Simulation summary

PBE gives Al2Cu in P-3m1 (under +2% of biaxial strain in the (0001) plane ({111} on the underlying cubic axes)) (remark: doubtful) an electronic density of states near the Fermi level (within about 0.4 eV) of 0.298 states/eV per atom.

PBEsol gives the point defect C_i⁰ in Hf2NbCN2 in P3m1, #156 (24 atoms/cell) an electronic density of states near the Fermi level (within about 0.4 eV) of 0.282 states/eV per atom.

WC predicts that Pd5InAs in P4/mmm, #123 has an electronic density of states near the Fermi level (within about 0.4 eV) of 0.238 states/eV per atom.

r2SCAN predicts that the point defect C_N⁰ (site 2 of 3) in Zr6CN5 in P2/m, #10 (24 atoms/cell) has an electronic density of states near the Fermi level (within about 0.4 eV) of 0.252 states/eV per atom.

PBEsol gives a neutral Li interstitial in In2NP in P3m1 (36-atom cell) an electronic density of states near the Fermi level (within about 0.4 eV) of 0.094 states/eV per atom.

PBEsol gives the point defect B_C in WC-type TaC (1 in every 18 substituted) an electronic density of states near the Fermi level (within about 0.4 eV) of 0.744 states/eV per atom.

PBE gives a sheet of Al4TaNb3Te16 an electronic density of states near the Fermi level (within about 0.4 eV) of 0.403 states/eV per atom.

r2SCAN gives a neutral Zr vacancy (site 2 of 2) in Zr2NbMoN4 in Pmm2 (32-atom cell) an electronic density of states near the Fermi level (within about 0.4 eV) of 0.337 states/eV per atom.

PBE+D3(BJ) gives Nb2W2S6TeSe in Pm (remark: doubtful) an electronic density of states near the Fermi level (within about 0.4 eV) of 0.436 states/eV per atom.

r²SCAN+D3(BJ) gives bcc Ag (remark: doubtful) an electronic density of states near the Fermi level (within about 0.4 eV) of 0.255 states/eV per atom.

PBE gives a neutral Al-on-Mg antisite in MgAl2 in Fd-3m (48-atom cell) an electronic density of states near the Fermi level (within about 0.4 eV) of 0.388 states/eV per atom.

PBEsol gives the point defect Bi_Sb in BaPtSb in P-6m2, #187 (1 in every 8 substituted) (remark: doubtful) an electronic density of states near the Fermi level (within about 0.4 eV) of 0.564 states/eV per atom.

r2SCAN predicts that the point defect Ta_Hf in HfFe2 in Fd-3m, #227 (1 in every 8 substituted) has an electronic density of states near the Fermi level (within about 0.4 eV) of 0.504 states/eV per atom, an electron spin polarization in an energy window around E_F of -0.33 %, a net magnetic moment of the simulation cell (spin only) of 29.27 Bohr magnetons and a largest single-site spin moment (m_max) of 2.433 Bohr magnetons.

PBE predicts that YAl2 in Fd-3m, #227 (remark: doubtful) has an electronic density of states near the Fermi level (within about 0.4 eV) of 0.501 states/eV per atom.

r2SCAN gives the point defect Al_Ge in ordered Si0.5Ge0.5 in Iba2, #45 (1 in every 16 substituted) an electronic density of states near the Fermi level (within about 0.4 eV) of 0.114 states/eV per atom.

LDA gives LaNbGe3 in P6_3/mmc, #194 an electronic density of states near the Fermi level (within about 0.4 eV) of 0.414 states/eV per atom.

PBEsol gives L12 TiPd3 an electronic density of states near the Fermi level (within about 0.4 eV) of 0.361 states/eV per atom.

rev-vdW-DF2 gives the point defect Bi_Te (next to 3 Ti) in WTiTe4 in P-6m2, #187 (dopant: Bi, 25%) (remark: doubtful: the average over energy may be far from the value at the Fermi level itself, and can even change the other way) an electronic density of states near the Fermi level (within about 0.4 eV) of 0.425 states/eV per atom.

vdW-DF gives the point defect O_i⁰ in Nb3W2C2N3 in P3m1, #156 (40 atoms/cell) an electronic density of states near the Fermi level (within about 0.4 eV) of 0.175 states/eV per atom.

PBEsol gives the point defect Zn_Al (site 2 of 5) in ordered W0.5Mo0.5Al5 in P312, #149 (1 in every 30 substituted) an electronic density of states near the Fermi level (within about 0.4 eV) of 0.208 states/eV per atom.

MS2 gives WTi3O8 in Cmmm, #65 (remark: doubtful) an electronic density of states near the Fermi level (within about 0.4 eV) of 0.472 states/eV per atom.

r²SCAN+D3(BJ) gives the point defect V_Zr⁰ in HfZrSe2Te2 in P3m1, #156 (24 atoms/cell) (remark: doubtful: the cell, or its vacuum, may be too small for this result) an electronic density of states near the Fermi level (within about 0.4 eV) of 0.189 states/eV per atom.

PBE+D3(BJ) gives As substituting for Sb in Au5Sb in R32 (1 in 4) (remark: doubtful) an electronic density of states near the Fermi level (within about 0.4 eV) of 0.313 states/eV per atom.

PBEsol gives HfNbAlC in P-3m1, #164 an electronic density of states near the Fermi level (within about 0.4 eV) of 0.348 states/eV per atom.

LDA gives Ta2NbN3 in P-6 an electronic density of states near the Fermi level (within about 0.4 eV) of 0.119 states/eV per atom.

r²SCAN+SOC predicts that the point defect V_Lu⁰ in AuBe5-type LuCu5 (24 atoms/cell) has an electronic density of states near the Fermi level (within about 0.4 eV) of 0.434 states/eV per atom.

rev-vdW-DF2 predicts that PdTiMoS6 in Cm, #8 has an electronic density of states near the Fermi level (within about 0.4 eV) of 0.239 states/eV per atom.

vdW-DF-C09 gives the point defect Br_S (next to 6 Mg) in Cd4Mg2S3Se3 in P-3m1, #164 (1 in every 9 substituted) an electronic density of states near the Fermi level (within about 0.4 eV) of 0.054 states/eV per atom.

r²SCAN+rVV10 predicts that the point defect V_B⁰ in LiBSTe in Pmm2, #25 (32 atoms/cell) has an electronic density of states near the Fermi level (within about 0.4 eV) of 0.125 states/eV per atom.

r2SCAN gives the point defect V_S⁰ (site 1 of 3) in TiMoS3Te in P3m1, #156 (24 atoms/cell) an electronic density of states near the Fermi level (within about 0.4 eV) of 0.260 states/eV per atom and a largest single-site spin moment (m_max) of 0.000 Bohr magnetons.

r2SCAN predicts that TiMo3C2Si2 in P3m1 has an electronic density of states near the Fermi level (within about 0.4 eV) of 0.511 states/eV per atom.

LDA predicts that NbWS4 in P-6m2, #187 (remark: doubtful) has an electronic density of states near the Fermi level (within about 0.4 eV) of 0.355 states/eV per atom.